Simulation summary

non-crystalline Ga-Zn oxide of metal composition Ga:Zn = 2:1, Ga atom (bonded to 4 O; 2.27 Å from the defect) at an O vacancy with one H 2.5 Å away (charge -1; as H on metal; the missing O was bonded to 2 Ga and 2 Zn; the metals nearest to the vacant site are Zn at 1.6 Å, Ga at 2.1 Å, Ga at 2.2 Å, Zn at 2.4 Å and Ga at 3.6 Å)
functional: r²SCAN
remark: not checked against measurements; a learned potential made the glass; metals trap two of the electrons; without the cell's charged background, about 0.2 eV higher per unit of positive charge; with the core hole its sign may differ
Ga 1s XPS binding energy shift (initial-state approximation) referenced to the mean of all Ga sites in the defect-free film: -0.22 eV
Ga 1s binding energy shift without final-state effects, relative to the same atom in the absence of the defect: -0.04 eV

non-crystalline In-Ga oxide of metal composition In:Ga = 1:5, Ga atom (bonded to 4 O; 3.16 Å from the defect) (the lower in shift of 2 such) at an O vacancy with two H 4.2 and 7.2 Å away (charge +2; as one H on metal and a hydroxyl; the missing O was bonded to 3 Ga; the metals nearest to the vacant site are Ga at 1.9 Å, Ga at 2.2 Å, Ga at 2.3 Å, Ga at 3.0 Å and Ga at 3.0 Å)
functional: r²SCAN
remark: not checked against measurements; a learned potential made the glass; without the cell's charged background, about 0.2 eV higher per unit of positive charge; with the core hole its sign may differ
Ga 1s XPS binding energy shift (initial-state approximation) referenced to the mean of all Ga sites in the defect-free film: 0.23 eV
Ga 1s binding energy shift without final-state effects, relative to the same atom in the absence of the defect: 0.15 eV